Nb2Ru3Sn2 (No. 160), applied [1-100]–[11-20] shear of +0.75% by PBEsol => elastic strain energy 0.269 meV/atom, τ 0.661 GPa
Ti3Mo2Al (P4/mmm), at 4 GPa by optB88-vdW => average DOS within approximately ±0.2 eV of the Fermi level 1.040 states/eV per atom
NbW3Ni4Ge4 (No. 6), biaxial ε_∥ = -0.75%, (001) plane by SevenNet-l3i5 (machine-learned potential) => volume 13.8 A^3/atom
Mn2Cl2BrI (No. 8), 120° spiral spin structure by optB86b-vdW+U => magnetic moment 0.00 Bohr magnetons per atom
Mn2AuSnS4 (No. 121) by LDA (remark: doubtful: it includes the strain energy of another functional's geometry) => enthalpy of formation -0.26 eV atom⁻¹
Ti2Re2S7Te (No. 6), lattice parameters set to W2Re2S7Te values by LDA => theoretical band gap E_g 0.00 eV
VRuPd2 (No. 123), lattice parameters set to VRuCo2 values by PBEsol => c13 478.5 GPa, c33 809.4 GPa, c44 340.4 GPa, ν_VRH 0.319, v_L (polycrystal) 8.167 km/s, transverse sound velocity v_t of the polycrystalline aggregate 4.210 km/s
HNiS2 (No. 31) by r2SCAN+D3(BJ) => theoretical band gap E_g 0.00 eV
Ir2AlB (No. 63), lattice parameters set to Ir2GaB values by PBEsol => theoretical band gap E_g 0.00 eV
Ba3TaS6 (No. 12) by LDA => average DOS within approximately ±0.2 eV of the Fermi level 0.832 states/eV per atom
C4H8N10O8 (No. 2) by r2SCAN+D3(BJ) => maximum distance from C to its first-shell neighbors 1.445 Å
Fe6InGe (No. 123), applied [110]–[001] shear of +3% by PBEsol => magnetic moment 1.68 Bohr magnetons per atom